Computed values

Within r²SCAN+rVV10, the (0001) face of Sr7Nb6O21 in R-3 is found to have a specific surface energy of 1.0 J m-2.
The (10-13) face of Hf2TiN in P6_3/mmc was studied in r2SCAN, where its specific surface energy equals 2.0 J m-2.
Within r2SCAN, the (100) face of Ga9As8N in P1 is found to have a specific surface energy of 0.8 J m-2.
The (20-21) face of BaPt5 in P6/mmm was studied in r2SCAN, where its specific surface energy equals 1.5 J m-2.
The (101) face of CaPtCd in Pnma was studied in r2SCAN, where its specific surface energy equals 0.9 J m-2.
The (10-1) face of MgZr2N3 in C2/m was studied in r2SCAN, where its specific surface energy equals 1.4 J m-2.
The (10-1) face of Bi5S7 in C2/m was studied in r²SCAN+rVV10 (remark: perhaps lowered by a distortion), where its specific surface energy equals 0.4 J m-2.
Within r2SCAN, the (10-10) surface of Sc2TeO6 in P321 is found to have a specific surface energy of 1.5 J m-2.
Within r2SCAN, the (301) face of MgNi2P in Pnma (non-spin-polarized) is found to have a specific surface energy of 1.4 J m-2.
The (0001) face of InHf4S8 in R-3m was studied in r²SCAN+rVV10, where its specific surface energy equals 0.1 J m-2.
Within r2SCAN, the (114) face of CdCrO4 in I4_1/a (non-spin-polarized) is found to have a specific surface energy of 0.5 J m-2.
The (111) surface of Nb3Ge2 in P4/mbm was studied in PBEsol, where its specific surface energy equals 2.0 J m-2.